Calculated properties

With PBEsol on HSE06 geometries, we obtain for a defect pair of a gallium substitutional on silicon and a boron substitutional on silicon in 4H-carborundum in P6₃mc (4H polytype, charge -1, spin 1/2, on the hexagonal site of Si and the hexagonal site of Si, about C1 symmetry, nucleus: C with 3 Si at 1.85 to 1.87 Å and 1 Ga at 1.98 Å, 3.29 Å from the atom with the most spin) a ¹³C isotropic hyperfine parameter a_iso of 3.96 MHz, a ¹³C anisotropic hyperfine parameter b (A∥ = a + 2b) of 6.32 MHz and a spin density integrated over the atom's Voronoi cell of 0.058 electrons.

With r2SCAN on HSE06 geometries, we obtain for a defect pair of the carbon self-interstitial and substitutional germanium in diamond (carbon) (charge -1, spin 1/2, about Cs symmetry, nucleus: C with 3 C at 1.40 to 1.44 Å and 1 Ge at 1.81 Å, 1.4 Å from the atom with the most spin) (remark: in a test radical the isotropic part was over 25% off the all-electron value) a ¹³C isotropic hyperfine parameter a_iso of -29.7 MHz and a ¹³C anisotropic hyperfine parameter b (A∥ = a + 2b) of -1.25 MHz.